Calculated properties

* LiInSn2Cl6 (R3): r2SCAN+SOC valence-band spin-splitting energy 0.00 meV, spin-splitting parameter α of the valence band 0.08 eV Å, spin splitting of the conduction band 300 meV, SOC-induced spin-splitting parameter α (conduction band) 1.1 eV Å
* PaICl6 (P-1, no. 2): r2SCAN+SOC valence-band spin-splitting energy 0.00 meV, spin-splitting parameter α of the valence band 0.00 eV Å, spin splitting of the conduction band 0.00 meV, SOC-induced spin-splitting parameter α (conduction band) 0.00 eV Å
* C14H13BrO3 (P-1): r2SCAN+SOC valence-band spin-splitting energy 0.00 meV, spin-splitting parameter α of the valence band 0.00 eV Å, spin splitting of the conduction band 0.00 meV, SOC-induced spin-splitting parameter α (conduction band) 0.00 eV Å
* K4CdAsP (R3m, no. 160): r2SCAN+SOC valence-band spin-splitting energy 0.00 meV, spin splitting of the conduction band 0.00 meV
* C7H13IO5 (C2): r2SCAN+SOC valence-band spin-splitting energy 39 meV, spin-splitting parameter α of the valence band 0.19 eV Å, spin splitting of the conduction band 25 meV
* SrCa3Sn2 (Pmc21): r2SCAN+SOC valence-band spin-splitting energy 6 meV, spin-splitting parameter α of the valence band 0.13 eV Å, spin splitting of the conduction band 0.00 meV
* TlSr2YBr8 (P2/m, no. 10): r2SCAN+SOC valence-band spin-splitting energy 0.00 meV, spin-splitting parameter α of the valence band 0.00 eV Å, spin splitting of the conduction band 0.00 meV, SOC-induced spin-splitting parameter α (conduction band) 0.00 eV Å
* Rb2MgZr2Se6 (C2/m, no. 12): r2SCAN+SOC valence-band spin-splitting energy 0.00 meV, spin-splitting parameter α of the valence band 0.00 eV Å, spin splitting of the conduction band 0.00 meV, SOC-induced spin-splitting parameter α (conduction band) 0.00 eV Å
* C3H7NO2 (P2_12_12_1, no. 19): r2SCAN+SOC valence-band spin-splitting energy 0.00 meV, spin splitting of the conduction band 0.00 meV
* AuInSe2 (P4_2/m, no. 84): r2SCAN+SOC valence-band spin-splitting energy 0.00 meV, spin-splitting parameter α of the valence band 0.00 eV Å, spin splitting of the conduction band 0.00 meV, SOC-induced spin-splitting parameter α (conduction band) 0.00 eV Å
* Li3Y3HfSe8 (R-3m): r2SCAN+SOC valence-band spin-splitting energy 0.00 meV, spin-splitting parameter α of the valence band 0.00 eV Å, conduction-band spin-orbit splitting ΔSO 0.075 eV, spin splitting of the conduction band 0.00 meV, SOC-induced spin-splitting parameter α (conduction band) 0.00 eV Å
* KAgCl2 (Cmcm, no. 63): r2SCAN+SOC valence-band spin-splitting energy 0.00 meV, spin-splitting parameter α of the valence band 0.00 eV Å, spin splitting of the conduction band 0.00 meV, SOC-induced spin-splitting parameter α (conduction band) 0.00 eV Å
* LiH2PO3 (Pna2_1, no. 33): r2SCAN+SOC valence-band spin-splitting energy 0.00 meV, spin splitting of the conduction band 0.00 meV
* NaScTe2 (R-3m, no. 166): r2SCAN+SOC valence-band spin-splitting energy 0.00 meV, spin-splitting parameter α of the valence band 0.00 eV Å, spin splitting of the conduction band 0.00 meV, SOC-induced spin-splitting parameter α (conduction band) 0.00 eV Å
* SrZrSiO5 (C2/c, no. 15): r2SCAN+SOC valence-band spin-splitting energy 0.00 meV, spin-splitting parameter α of the valence band 0.00 eV Å, spin splitting of the conduction band 0.00 meV, SOC-induced spin-splitting parameter α (conduction band) 0.00 eV Å
* RbAuH2F8 (C2/m, no. 12): r2SCAN+SOC valence-band spin-splitting energy 0.00 meV, spin-splitting parameter α of the valence band 0.00 eV Å, spin splitting of the conduction band 0.00 meV, SOC-induced spin-splitting parameter α (conduction band) 0.00 eV Å
* CsNaYCl5 (C2/c, no. 15): r2SCAN+SOC valence-band spin-splitting energy 0.00 meV, spin-splitting parameter α of the valence band 0.00 eV Å, spin splitting of the conduction band 0.00 meV, SOC-induced spin-splitting parameter α (conduction band) 0.00 eV Å
* Ac2(CN2)NI (Cmmm, no. 65): r2SCAN+SOC valence-band spin-splitting energy 0.00 meV, spin-splitting parameter α of the valence band 0.00 eV Å, spin splitting of the conduction band 0.00 meV, SOC-induced spin-splitting parameter α (conduction band) 0.00 eV Å
* K2TeI6 (P2_1/c, no. 14): r2SCAN+SOC valence-band spin-splitting energy 0.00 meV, spin-splitting parameter α of the valence band 0.00 eV Å, spin splitting of the conduction band 0.00 meV, SOC-induced spin-splitting parameter α (conduction band) 0.00 eV Å
* C15H18O2 (P-1, no. 2): r2SCAN+SOC valence-band spin-splitting energy 0.00 meV, spin-splitting parameter α of the valence band 0.00 eV Å, spin splitting of the conduction band 0.00 meV, SOC-induced spin-splitting parameter α (conduction band) 0.00 eV Å
* PbMgHgF6 (P-31c, no. 163): r2SCAN+SOC valence-band spin-splitting energy 0.00 meV, spin-splitting parameter α of the valence band 0.00 eV Å, spin splitting of the conduction band 0.00 meV, SOC-induced spin-splitting parameter α (conduction band) 0.00 eV Å
* Sn3(AsO4)F3 (R3, no. 146): r2SCAN+SOC valence-band spin-splitting energy 9 meV, spin splitting of the conduction band 61 meV
* C24H20Cd2Cl2N12O2 (P-1, no. 2): r2SCAN+SOC valence-band spin-splitting energy 0.00 meV, spin-splitting parameter α of the valence band 0.00 eV Å, spin splitting of the conduction band 0.00 meV, SOC-induced spin-splitting parameter α (conduction band) 0.00 eV Å
* KNaAl2O(AsO4)2 (Pnma, no. 62): r2SCAN+SOC valence-band spin-splitting energy 0.00 meV, spin-splitting parameter α of the valence band 0.00 eV Å, spin splitting of the conduction band 0.00 meV, SOC-induced spin-splitting parameter α (conduction band) 0.00 eV Å